First-principles data

| compound | system | method | remark | result |
|---|---|---|---|---|
| the reaction SiI3N(C(CH3)(NCH3))(CH3)* → Me-amd* + SiI3* on Co/Si-terminated CoSi2(110) | Me-amd: N,N'-dimethylacetamidinate | harmonic transition-state theory on RPBE//rev-vdW-DF2 | the saddle is mainly another motion than the bond's breaking; further bonds break past the saddle | lg(k_rev/s⁻¹) at 300 °C, site-normalised, unit coverages -9.9; log10 of the reactive sticking probability at 300 °C -20.0 |
| splitting of surface-bound SiH3CH3 into adsorbed SiH2CH3 and one hydrogen adatom on the silicon-terminated (112) face of tetragonal MoSi2 precovered with 5.6 iodine atoms per square nanometer | supercell area of 1.24 nm² | harmonic transition-state theory on r2SCAN+rVV10//rev-vdW-DF2 | the same calculation in rev-vdW-DF2 missed its lab check on clean surfaces' barriers; the layer rearranges into a higher form than its reference, and a lower one may exist; the surface itself rearranges; the barrier may be far too high, as the path may not begin at the reactant's lowest pose; the search may have missed a lower arrangement of the layer | lg(k_rev/s⁻¹) at 300 °C, site-normalised, unit coverages 5.0 |